Calculated properties

With PBEsol, we obtain for a (112̄0) slab of In₂PSb in R3m (thickness t = 8.8 Å) a conduction band minimum below the vacuum level of 3.95 eV.
When SiO2 (phase not stated) is measured, the electron affinity is 0.9 eV. Calculations on the (110) surface of SiO2 in C2221 (13.2 Å film) with SCAN yield a conduction band minimum below the vacuum level of 4.31 eV.
With MACE-MPA-0 (machine-learned potential), we obtain for a neutral Zr interstitial (Zrᵢ) in HfZrO₄ (hafnium zirconate) in P4̄m2 (biaxially strained by -1% in the (001) plane, supercell of 24 atoms, pure-element chemical potentials) a formation energy E_f of 5.51 eV.
Calculations on a (010) slab of TiMo in Cmmm (thickness t = 11.7 Å) with PBE+D2 yield a Fermi-level density of states of 1.169 states/eV per atom.